Ca1 Fe1 H6 Mg1 (F-43m, no. 216), +0.75% biaxial strain in the (110) plane
functional: HSEsol
calculated VBM–CBM gap: 3.9 eV